Calculated properties

* tantalum molybdenum sulfide TaMoS₄ (Pc, monoclinic), sheet, layer number N = 1: r2SCAN+D3(BJ) calculated band gap 0.00 eV
* intermetallic NiAgCu₂In₂ (P3m1, trigonal): DFT-HSE06 calculated band gap 0.00 eV
* thallium cobalt chloride TlCoCl₃ (P6₃/mmc, hexagonal), (10-10) face, slab thickness = 17.6 Å: DFT-HSE06 (remark: doubtful: the cells may be in different spin or electronic states, so their differences needn't come from the stated change) calculated band gap 3.87 eV
* (11-20) KBiSSe surface (R3m, rhombohedral), slab thickness = 8.3 Å: DFT-HSE06 calculated band gap 2.61 eV